When Al<sub>Zr</sub>–Ta<sub>Hf</sub> in ordered Hf<sub>0.5</sub>Zr<sub>0.5</sub>O<sub>2</sub> in Pc (polar orthorhombic phase, Hf and Zr in alternate (001) planes, charge 0, atom: Ta with 7 O at 1.93 to 2.25 Å, part of the defect) is calculated with r2SCAN meta-GGA, the ground-state partial charge on tantalum from Bader analysis is 2.94 e.
When an Ta adatom on a free-standing 1H-MoS<sub>2</sub> monolayer with a single top-side S vacancy, biaxially stretched by 4% (relaxed adsorption geometry, approach from above) is calculated with r2SCAN+rVV10, the QTAIM charge of Ta is 1.13 e, the Hirshfeld spin moment of Ta is 0.02 Bohr magnetons, the net spin moment is 1 Bohr magnetons, the r<sub>min</sub>(Ta–Mo) is 2.52 angstrom and the r<sub>min</sub>(Ta–S) is 2.54 angstrom.
We ran r2SCAN on r2SCAN+rVV10 geometries on a surface Ta atom (bonded to 3 N, and to 2 C and 2 O of the adsorbate; 0.1 Å above the adsorbate-free surface's top heavy atom) beside reacted Mo(CO)6 (split into C5MoO5 (on Ta) and CO (on Ta)) on bare θ-TaN(0001), ending in Ta (coverage 1.12 × 10¹⁴ cm⁻²) (remark: the surface is metastable, as it has a lower form; other products may be lower) and found that its Bader effective charge of tantalum in the ground state is 1.37 e and its Bader charge of Ta with the core hole (hole charge included) is 0.88 e.
We ran r2SCAN meta-GGA on cleavage fracture on a (0001) plane decorated with Ta_Ru substitutional defects in Ru in P6<sub>3</sub>/mmc (tantalum sheet concentration 5.26/nm², equivalent to 1 in every 3 primitive planar cells, neutral supercell, split at an interlayer distance of 2.13 Å and then relaxed, Ta on the exposed face) and found that its q<sub>Bader</sub>(Ta) is 1.16 e, its shortest tantalum-ruthenium distance is 2.71 angstrom and its height of tantalum relative to the outermost substrate atom is 0.16 angstrom.
We ran r2SCAN on r2SCAN+rVV10 geometries on a Ta atom (in a molecule with no bond to the surface; bonded to 4 N) of intact adsorbed Ta(NtBu)(NEt2)3 on (0001) face of beta-Si<sub>3</sub>N<sub>4</sub> bearing 6.0 NH<sub>2</sub> and 6.0 NH species per square nanometre (coverage 0.67 × 10¹⁴ cm⁻²) and found that its Bader effective charge of tantalum in the ground state is 2.40 e, its Bader charge of Ta with the core hole (hole charge included) is 2.16 e and its increase in the adsorbate's Bader electron population with the core hole (an overestimate of the charge transfer) is 0.05.
When a surface Ta atom (bonded to 10 Ta, and to 2 C and O of the adsorbate; level with the adsorbate-free surface's top heavy atom) beside reacted W(CO)6 (split into C5O5W (on Ta) and CO (on Ta)) on bare Ta(110) (coverage 0.81 per nm²) is calculated with r2SCAN on r2SCAN+rVV10 geometries (remark: other products may be lower), the Bader effective charge of tantalum in the ground state is 0.77 e and the Bader charge of Ta with the core hole (hole charge included) is 0.07 e.